Computed values

Crystal  Space group  Case  Theory  Remark  Result
rupture of the Si–N linkage of Si(OH)3–NHSiH3 (a molecular model of silicon nitride) by H3PO4 and H3O⁺ acting together in water  -  3 further explicit waters, etchant at 1 mol/L, its parts already together, associative path  PBE0-D3(BJ)/SMD//B3LYP-D4  this method missed its lab check; the change with temperature is unreliable; ωB97M-V's Si-N barriers are far below those from measured etch rates  per-bond log10 TST rate (rate in s⁻¹) for 1 M preassociated etchant at T = 80 °C 5.6; per-bond log10 TST rate (rate in s⁻¹) for 1 M preassociated etchant at T = 160 °C 4.9
a Ge dangling bond (backed by two Ge and one O) with added H near the interface of GeO2 on Ge(001)  -  0.8 Å into the Ge from interface 1  r2SCAN meta-GGA  one site in one model; a lower structure may be missing; not checked against measurements  energy required to remove the H atom to a free neutral atom at fixed defect charge 0 2.97 eV; BE relative to gas-phase atomic H (E_F − E_V = 0 in Ge, positive = favorable binding) 2.97 eV; energy gained on binding a free hydrogen atom when the Fermi level lies at germanium mid-gap 2.89 eV; energy gained on binding a free hydrogen atom when the Fermi level lies at the conduction band minimum of germanium 2.76 eV
aqueous-phase Mo–O bond scission by HF + H3O⁺ in the MoO3 model cluster MoO2(OH)-OMoO2OH  -  3 further explicit waters, etchant at 1 mol/L, its parts already together, a path on which the metal first binds the new group  ωB97M-V/SMD//B3LYP-D4  this method missed its lab check; the change with temperature is unreliable; rough, as its top isn't a saddle; the metal has fewer neighbors than in many solids, so may react far more easily than its film; the metal may hold too few waters; ωB97M-V's barriers on metals are below measured ones; forms with a further bridge, which can be much lower, were left out  maximum Gibbs energy rise from the reactants or any minimum to a later transition state at 80 °C 33.9 kJ/mol; per-bond log10 TST rate (rate in s⁻¹) for 1 M preassociated etchant at T = 80 °C 7.8
wurtzite-phase Al0.67Sc0.33N (0001) layer between two grounded Ti-terminated TiN (111) contacts  -  8 cation planes thick, ordered alloy with zigzag chains of the rarer cation, rock-salt TiN strained to fit the film, single domain, with Ga in place of all the outermost cations at its top interface, polarized away from the top interface  LDA on r2SCAN+rVV10 geometries  not checked against measurements; the electrode is strained by up to 5.6%; an interface reacted; carriers spilled into the film in r2SCAN+rVV10, so barriers and fields reflect a pinned band edge, not the interface  out-of-plane electric field E_z inside the film (negative if antiparallel to P) 13.3 MV/cm
4H-SiC  P63mc  Be on C's site, 4H polytype, charge +1, spin 3/2, on the quasi-cubic site of C, about C3v symmetry  PBEsol on HSE06 geometries  such values missed their lab check; this charge is never the stable one; not corrected for spin contamination; values under 150 MHz may be the supercell's  D_SS -52 MHz; unsigned ZFS E value (electron spin dipolar term only) 0.00 MHz
Pt(CH3)2(CO)2 + CH3CH2OH → Pt(CH3CH2O)(CH3)(CO)2 + CH4 (gas-phase protonolysis)  -  -  PW6B95-D3(BJ)//ωB97X-D3(BJ)  the same calculation in ωB97M-V missed its lab check on activation energies  enthalpy of the singlet transition state relative to the separated reactants at 298 K 160.5 kJ/mol
N1 W1  Pm-3m  gallium interstitial defect  optB86b-vdW on r2SCAN geometries  not checked against measurements  dissolution energy of Ga, referenced to bulk Ga 1.44 eV
6-layer WS2 slab with layer registry AbA BcB CaC AbA CaC AbA, anions in capitals  -  sites lettered from the bottom, anions in capitals  rev-vdW-DF2 with spin-orbit coupling  not checked against measurements  VBM weight on layer 6 from the bottom 6 %; conduction band edge E_c at 0.53 of the Γ–K distance from the zone center, relative to the vacuum level on the upper side -4.486 eV; contribution of layer 1 from the bottom to the conduction band minimum 30 %; contribution of layer 2 from the bottom to the conduction band minimum 36 %; contribution of layer 3 from the bottom to the conduction band minimum 21 %; contribution of layer 4 from the bottom to the conduction band minimum 8 %